We ran hybrid DFT (HSE06) on the Na₂AgPO₄(100) surface (I4̄2m) (12.1 Å film) and found that its calculated Eg^dir is 2.197 eV.
When the KCuTe(112̄0) surface (P6̄m2) (6.6 Å film) is calculated with DFT-PBEsol, the calculated Eg^dir is 1.706 eV.
We ran hybrid DFT (HSE06) on the Hf₃NiGe₂(100) surface (Pnma) (5.3 Å film) (remark: doubtful) and found that its calculated Eg^dir is 0.382 eV.
We ran r2SCAN+D3(BJ) on a nanosheet of ZrS₂IBr (P1̄) (1 layer) and found that its calculated Eg^dir is 1.846 eV.
We ran SCAN+rVV10 on B3P2As (P3m1) and found that its calculated Eg^dir is 2.980 eV.
We ran HSEsol+SOC on the ordered GeS₀.₅Te₀.₅(110) surface (P2₁/m) (6.6 Å film) and found that its calculated Eg^dir is 1.630 eV.
When a nanosheet of ordered ZrS₁.₅Se₀.₅ (C2/m) (2 layers) is calculated with HSE06+D3, the calculated Eg^dir is 1.612 eV.
When the RbAgC₂(110) surface (P4/mmm) (18.9 Å film) is calculated with hybrid DFT (HSE06), the calculated Eg^dir is 3.589 eV.
We ran DFT-PBEsol on the CsTiO₆I(112̄0) surface (P312) (10.4 Å film) and found that its calculated Eg^dir is 1.993 eV.
When a (010)-oriented film of FrLi₂As (about 14 Å thick (on the ordered crystal's own axes)) is calculated with WC, the calculated Eg^dir is 0.592 eV.
We ran DFT (r2SCAN) on the SrSnTeO₆(112̄0) surface (P312) (10.7 Å film) and found that its calculated Eg^dir is 2.267 eV.
We ran sX-LDA on RbSnCl2I (P-1) and found that its calculated Eg^dir is 2.454 eV.